DFT results

Compound & Space group & Method & Result \\
\hline
Hf2Zr2C3N & R3m & PBE & lattice parameter along the a axis 3.293 Å; c-axis length 32.22 Å; mass per unit volume 9.704 g/cm³; avg. NN distance r$_{NN}$ 2.298 Å; shortest Zr nearest-neighbour distance 2.285 Å; maximum first-shell bond length around zirconium 2.371 Å \\
Cd7ZnSe8 & P3m1 & r²SCAN & lattice parameter along the a axis 4.294 Å; c-axis length 28.20 Å; mass per unit volume 5.473 g/cm³; avg. NN distance r$_{NN}$ 2.618 Å; shortest Zn nearest-neighbour distance 2.457 Å; maximum first-shell bond length around zinc 2.571 Å \\